First-principles data

- bare W(110) slab, Hf(NO3)4 adsorbed on a full inhibitor layer of (dimethylamino)trimethylsilane (bound by SiMe3(NMe2) → SiC5H14N* + ½ H2; 2.0 per nm²), supercell area of 1.48 nm²: rev-vdW-DF2//r²SCAN+rVV10 (remark: not checked against measurements; the adsorbed precursor is ionized, so this holds only at about one per cell) molecular adsorption energy (negative if bound) -1.06 eV
- a-SiO2 (4.1 OH/nm²), MoO2Cl2 adsorbed on a full inhibitor layer of (dimethylamino)trimethylsilane (bound by SiMe3(NMe2) + H* → SiC3H9* + C2H7N; 2.8 per nm²), less one molecule per cell,, supercell area of 1.45 nm²: rev-vdW-DF2//r²SCAN+rVV10 (remark: not checked against measurements; one patch of a glass that a learned potential made; the slab has a lower form) molecular adsorption energy (negative if bound) -0.35 eV